Formula, Case, Theory, Remark, "log10 k_r (s⁻¹, ZPE-corrected, T = 125 °C)", "log10 k_r (s⁻¹, ZPE-corrected, T = 400 °C)"
SiO2 on Si0.75Ge0.25(110) strained to Si, "Si dangling bond (backed by three Si, a centre of the Pb family) near the interface, 0.9 Å into the Si0.75Ge0.25 from interface 1, total charge +1, reaction: Si-H → bare Si + H in a nearby bond", r²SCAN + transition-state theory with a kT/h prefactor, one path at one site in one model; the same calculation in HSE06 missed its lab check, 5.0, 8.5